First-principles data

Q: What does DFT-r2SCAN give for Rb2HgPb (Cmcm, No. 63)?
A: The electrons per atom (filled shells, Rb 4p) is 6.0, the band centre from the valence band top (filled shells, Rb 4p) is -12.83 eV, the electrons per atom (filled shells, Hg 5d) is 9.9, the band centre from the valence band top (filled shells, Hg 5d) is -7.27 eV, the electrons per atom (filled shells, Pb 6s) is 1.8 and the band centre from the valence band top (filled shells, Pb 6s) is -8.06 eV.

Q: What does DFT-r2SCAN give for AgHg2AsO4 (Pbam)?
A: The electrons per atom (filled shells, As 4p) is 1.2, the band centre from the valence band top (filled shells, As 4p) is -5.08 eV, the electrons per atom (filled shells, O 2p) is 5.1 and the band centre from the valence band top (filled shells, O 2p) is -3.03 eV.

Q: What does DFT-r2SCAN give for CeNiAl (P-62m, No. 189)?
A: The electrons per atom (filled shells, Al 3p) is 2.1 and the band centre from the Fermi level (filled shells, Al 3p) is -2.48 eV.

Task: estimate the DFT-r2SCAN result for LaRh2SbAs (P4/nmm, No. 129).
Answer: electrons per atom (filled shells, La 5d) 2.2, band centre from the Fermi level (filled shells, La 5d) -2.63 eV, electrons per atom (filled shells, La 4f) 0.2, band centre from the Fermi level (filled shells, La 4f) -1.91 eV, electrons per atom (filled shells, Rh 4d) 8.4 and band centre from the Fermi level (filled shells, Rh 4d) -2.77 eV

Task: estimate the DFT-r2SCAN result for Ca2Au3Ga (Fmmm, No. 69).
Answer: electrons per atom (filled shells, Au 5d) 9.8, band centre from the Fermi level (filled shells, Au 5d) -4.59 eV, electrons per atom (filled shells, Ga 4s) 1.6, band centre from the Fermi level (filled shells, Ga 4s) -6.22 eV, electrons per atom (filled shells, Ga 4p) 2.8 and band centre from the Fermi level (filled shells, Ga 4p) -2.51 eV

Task: estimate the r2SCAN+rVV10 result for ordered K0.5Na0.5SH (C2/m, No. 12).
Answer: electrons per atom (filled shells, K 3p) 6.0, band centre from the valence band top (filled shells, K 3p) -12.86 eV, electrons per atom (filled shells, H 1s) 0.6, band centre from the valence band top (filled shells, H 1s) -5.30 eV, electrons per atom (filled shells, S 3p) 5.0 and band centre from the valence band top (filled shells, S 3p) -1.57 eV

Q: What does DFT-r2SCAN give for YRh2Si2 (I4/mmm, No. 139)?
A: The electrons per atom (filled shells, Y 4d) is 2.1, the band centre from the Fermi level (filled shells, Y 4d) is -2.94 eV, the electrons per atom (filled shells, Rh 4d) is 8.4, the band centre from the Fermi level (filled shells, Rh 4d) is -3.48 eV, the electrons per atom (filled shells, Si 3p) is 2.8 and the band centre from the Fermi level (filled shells, Si 3p) is -4.05 eV.

Q: What does DFT-r2SCAN give for CoRh9Ir2 (P4/mmm, No. 123)?
A: The electrons per atom (filled shells, Co 3d) is 7.5, the band centre from the Fermi level (filled shells, Co 3d) is -2.92 eV, the electrons per atom (filled shells, Rh 4d) is 8.2, the band centre from the Fermi level (filled shells, Rh 4d) is -3.18 eV, the electrons per atom (filled shells, Ir 5d) is 7.8 and the band centre from the Fermi level (filled shells, Ir 5d) is -3.60 eV.

Q: What does DFT-r2SCAN give for SiO2 (Cmce)?
A: The electrons per atom (filled shells, Si 3p) is 0.9, the band centre from the valence band top (filled shells, Si 3p) is -4.78 eV, the electrons per atom (filled shells, O 2p) is 5.2 and the band centre from the valence band top (filled shells, O 2p) is -2.88 eV.

Task: estimate the DFT-r2SCAN result for Cs2Rb2PtO4 (C2/m, No. 12).
Answer: electrons per atom (filled shells, Cs 5p) 5.9, band centre from the valence band top (filled shells, Cs 5p) -8.75 eV, electrons per atom (filled shells, Rb 4p) 5.9, band centre from the valence band top (filled shells, Rb 4p) -11.51 eV, electrons per atom (filled shells, Pt 5d) 7.7 and band centre from the valence band top (filled shells, Pt 5d) -4.19 eV

Q: What does DFT-r2SCAN give for Y3Mg3Ir2Ga (P-62m, No. 189)?
A: The electrons per atom (filled shells, Y 4d) is 2.2, the band centre from the Fermi level (filled shells, Y 4d) is -2.35 eV, the electrons per atom (filled shells, Ir 5d) is 8.3, the band centre from the Fermi level (filled shells, Ir 5d) is -2.39 eV, the electrons per atom (filled shells, Ga 4s) is 1.5 and the band centre from the Fermi level (filled shells, Ga 4s) is -6.61 eV.

Q: What does r2SCAN+U give for K4UNb3O12 (Im-3m)?
A: The electrons per atom (filled shells, K 3p) is 5.9, the band centre from the valence band top (filled shells, K 3p) is -12.24 eV, the electrons per atom (filled shells, U 6d) is 1.6, the band centre from the valence band top (filled shells, U 6d) is -4.16 eV, the electrons per atom (filled shells, U 5f) is 2.6 and the band centre from the valence band top (filled shells, U 5f) is -1.73 eV.

Task: estimate the DFT-r2SCAN result for La2CuN2 (I4/mmm, No. 139).
Answer: electrons per atom (filled shells, La 5d) 1.7, band centre from the Fermi level (filled shells, La 5d) -2.91 eV, electrons per atom (filled shells, La 4f) 0.2, band centre from the Fermi level (filled shells, La 4f) -2.52 eV, electrons per atom (filled shells, Cu 3d) 9.4 and band centre from the Fermi level (filled shells, Cu 3d) -3.97 eV

Task: estimate the DFT-r2SCAN result for LaCr6S8 (R-3).
Answer: electrons per atom (filled shells, La 5d) 1.6, electrons per atom (filled shells, La 4f) 0.2, band centre from the Fermi level (filled shells, La 4f) -2.66 eV, electrons per atom (filled shells, Cr 3d) 4.9, band centre from the Fermi level (filled shells, Cr 3d) -2.58 eV and electrons per atom (filled shells, S 3p) 4.7

Task: estimate the r2SCAN+rVV10 result for Zr2Te4O11Br2 (P-1, No. 2).
Answer: electrons per atom (filled shells, Zr 4d) 1.7, band centre from the valence band top (filled shells, Zr 4d) -3.88 eV, electrons per atom (filled shells, Te 5s) 1.4, band centre from the valence band top (filled shells, Te 5s) -8.41 eV, electrons per atom (filled shells, Te 5p) 1.9 and band centre from the valence band top (filled shells, Te 5p) -4.56 eV

Task: estimate the DFT-r2SCAN result for LaYPdAg (F-43m, No. 216).
Answer: electrons per atom (filled shells, Pd 4d) 9.3, band centre from the Fermi level (filled shells, Pd 4d) -3.16 eV, electrons per atom (filled shells, Ag 4d) 9.7 and band centre from the Fermi level (filled shells, Ag 4d) -5.36 eV